Simulation summary

HSE06 run on a-SiO2/a-InGaZnO4 stack, O atom (bonded to 1 H at 1.02 Å, 1 Si at 1.67 Å and 1 In at 2.14 Å; bonded to the added H; 1.3 Å into the amorphous SiO2 from the interface) at an O vacancy with added 2 H (charge +4; 0.8 Å into the amorphous SiO2 from the interface) in a stack (remark: one small model of the interface; includes a wider rearrangement of the stack; the passivant doesn't stay bonded at the defect) finished: intrinsic-atomic-orbital (IAO) charge of O (ground state) = -0.77 e
harmonic transition-state theory on optB88-vdW//rev-vdW-DF2 run on reaction SiI3N(C(CH3)(NCH3))(CH3)* → Me-amd* + SiI3* on Sc/Si-terminated ScSi(010) (axes c < a < b), Me-amd: N,N'-dimethylacetamidinate (remark: the same calculation in rev-vdW-DF2 missed its lab check on barriers; the program warned about an electronic state; it probably has a faster way to split; only an estimate, as no saddle converged; a reactant or product has no intact minimum) finished: log10 of the backward rate constant in s⁻¹ (300 °C, per site at unit coverages) = -15.7
HSE06 band edges on the r²SCAN+rVV10 line-up run on polar o-phase (Pca21) Hf0.5Zr0.5O2(001) with TiN(110) top and bottom contacts shorted together, thickness: 8 cation planes, alloy: ordered, electrodes: TiN (B1) strained to the film, model: abrupt single-domain, P reference: cubic fluorite (remark: this method missed its lab check) finished: electron barrier (interface that the polarization points away from) = 2.26 eV, electron barrier (interface that the polarization points toward) = 1.13 eV, hole barrier (interface that the polarization points away from) = 3.47 eV, hole barrier (interface that the polarization points toward) = 4.60 eV
B2GP-PLYP-D3(BJ)//ωB97X-D3(BJ) run on WH3 → WH2 + H (gas phase) (remark: not checked against measurements) finished: bond dissociation energy at 0 K = 2.86 eV
rev-vdW-DF2 run on atomic Mo adsorbed on Mo(110) precovered with 7.1 C per nm², 1.12 nm² cell (remark: this method missed its lab check on clean surfaces; the surface itself rearranges; the layer rearranges into a lower form than its reference; the layer has a lower arrangement that the search missed; the search may have missed a lower arrangement of the layer; may include a further rebuilding of the surface) finished: formation energy (against Mo(s)) = -0.32 eV, change in adsorption energy from the clean surface (positive if weaker) = -1.44 eV
r²SCAN + harmonic transition-state theory run on missing O atom near the interface of amorphous HfO2 with amorphous In2O3, 6.5 Å into the amorphous In2O3 from interface 2, total charge +1, reaction: H in the O vacancy → the vacancy + H on a nearby anion (remark: one path at one site in one model; only H's modes are counted; no tunnelling; not checked against measurements) finished: kinetic isotope effect on the forward rate, hydrogen over deuterium (at 125 °C) = 1.7, kinetic isotope effect on the forward rate, hydrogen over deuterium (at 400 °C) = 1.5, kinetic isotope effect on the reverse rate, hydrogen over deuterium (at 125 °C) = 5.5, kinetic isotope effect on the reverse rate, hydrogen over deuterium (at 400 °C) = 2.8
PBEsol run on C54-TiSi2, Vac_Ti-mediated In_Ti diffusion, path: the lowest for long-range travel along one line (remark: not checked against measurements) finished: migration barrier = 4.13 eV
PBEsol on HSE06 geometries run on diamond cubic Si, interstitial iron adjacent to a substitutional indium impurity, charge +1, spin 2, about Cs symmetry, nucleus: Fe with 9 Si at 2.41 to 2.85 Å and 1 In at 2.77 Å, part of the defect and with the most spin (remark: another electronic state than HSE06's; not a gapped ground state in this method) finished: net spin on the atom (in its Voronoi cell) = 2.281 electrons
transition-state theory with Eckart tunneling on PW6B95-D3(BJ)//ωB97X-D3(BJ) run on the gas-phase oxidative addition Rh(acac) + N2H4 → Rh(acac)(NH2)2, acac: acetylacetonate (remark: the same calculation in ωB97M-V missed its lab check on rates; a ground state's spin is unsure; may be far slower at low pressure) finished: log10 of the rate constant in cm³ molecule⁻¹ s⁻¹ (100 °C, high-pressure limit) = -15.5, log10 of the rate constant in cm³ molecule⁻¹ s⁻¹ (200 °C, high-pressure limit) = -15.2, log10 of the rate constant in cm³ molecule⁻¹ s⁻¹ (300 °C, high-pressure limit) = -15.0, log10 of the rate constant in cm³ molecule⁻¹ s⁻¹ (400 °C, high-pressure limit) = -14.8
HSE06 on r²SCAN geometries run on low-density a-InGaZnO4 model with ρ = 4.75 g·cm⁻³, O atom (neighbours Zn at 1.90 Å (which has 3 O), Zn at 1.96 Å (4 O), In at 2.06 Å (3 O); 4.19 Å from the defect) at an O vacancy holding one H (charge 0; as H on metal; the missing O was bonded to 2 In and 1 Zn; nearest metals Zn at 1.7 Å, In at 2.3 Å, In at 2.4 Å, Ga at 3.2 Å and Ga at 3.7 Å) (remark: not checked against measurements; a learned potential made the glass; this form is never the stable one in HSE06) finished: isotropic ¹⁷O hyperfine coupling = -79.0 MHz, principal ¹⁷O hyperfine value (smallest in size) = -61.0 MHz, principal ¹⁷O hyperfine value (middle in size) = -62.0 MHz, principal ¹⁷O hyperfine value (largest in size) = -115 MHz
transition-state theory on optB88-vdW//r²SCAN+rVV10 run on bare W(110) slab, reaction Hf(OtBu)4 → C16H35HfO4* + H* (by C-H scission; Hf(OtBu)4 = tetrakis(tert-butoxo)hafnium) at a full inhibitor layer of bis(dimethylamino)dimethylsilane (bound by SiMe2(NMe2)2 → SiC4H12N* + C2H6N*; 1.3 per nm²), less one molecule per cell,, 1.48 nm² periodic slab, gas held at 10 Pa (remark: not checked against measurements; with estimated vibrations) finished: log10 of the reverse rate constant in s⁻¹ (250 °C) = 2.1, log10 of the reaction probability per collision (250 °C) = -7.8
RPBE on rescaled r²SCAN geometries run on Ni2Si (space group No. 62), free-standing (001) nanofilm (thickness 0.7 nm), slab of 12 atomic layers cleaved to leave Ni 0.64 Å above the underlying Si plane on each face (remark: this method missed its lab check on elements' work functions) finished: work function = 4.56 eV